Computed values

crystal, case, functional, remark, ¹¹⁵In hyperfine tensor average (A_xx + A_yy + A_zz)/3 [MHz], ¹¹⁵In hyperfine interaction along the principal axis of weakest coupling [MHz], ¹¹⁵In hyperfine coupling tensor principal component (intermediate in magnitude) [MHz], largest-magnitude eigenvalue of the In-115 hyperfine matrix [MHz]
low-density amorphous InGaZnO4 (4.75 g/cm³), "In atom (neighbours O at 2.11, 2.11, 2.12 and 2.13 Å; H at 1.89 Å; nearest metal Zn at 3.09 Å; 1.89 Å from the defect) at an O vacancy holding one H (charge 0; as H on metal; the missing O was bonded to 2 In and 1 Ga; nearest metals Ga at 1.7 Å, In at 1.9 Å, Ga at 3.3 Å, In at 3.4 Å and Zn at 3.7 Å)", r2SCAN meta-GGA, not checked against measurements; a learned potential made the glass; this method's Ga and In couplings were 30 to 70% too small in two measured radicals; the isotropic part lacks core polarization; this form is never the stable one in HSE06, 112, 108, 108, 121